Calculated properties

1. wurtzite beryllium monoxide [P6_3mc], Ni(Be): HSE06 hybrid DFT (remark: this method missed its lab check) highest stable defect charge state 1 e, lower end of the stable charge-state range -2 e
2. cubic indium monophosphide [F-43m], Na(In): HSE06 hybrid DFT (remark: a further charge may be stable) highest stable defect charge state 0.00 e, lower end of the stable charge-state range -2 e
3. zinc-blende CdS [F-43m], interstitial Cu: HSE06 hybrid DFT (remark: a lower state may be missing; this method missed its lab check) highest stable defect charge state 1 e, lower end of the stable charge-state range 0.00 e
4. B20 ruthenium monosilicide, Sb(Si): r2SCAN with HSE06 band edges (remark: a further charge may be stable; this method missed its lab check) highest stable defect charge state 1 e, lower end of the stable charge-state range 0.00 e
5. α-germanium(II) selenide, Sn(Se): HSE06 hybrid DFT (remark: a further charge may be stable) highest stable defect charge state 0.00 e, lower end of the stable charge-state range -2 e
6. A-type lanthanum sesquioxide, Ag(La): DD-RSH-CAM (remark: a further charge may be stable) highest stable defect charge state 2 e, lower end of the stable charge-state range -4 e
7. 2H-tungsten(IV) sulfide, Hf(W): HSE06 hybrid DFT highest stable defect charge state 0.00 e, lower end of the stable charge-state range -2 e
8. dysprosium sesquioxide [Ia-3], P(Dy), at the 8a Wyckoff position with 6 O nearest neighbours, average distance 2.28 Å: r2SCAN with HSE06 band edges (remark: a further charge may be stable) highest stable defect charge state 2 e, lower end of the stable charge-state range 0.00 e